Calculated properties

We ran r2SCAN on triclinic Pb2AuPdY4 (P-1, triclinic) (2 + 2 superlattice) and found that its mean distance from Au to its 9 nearest neighbours is 3.128 Å.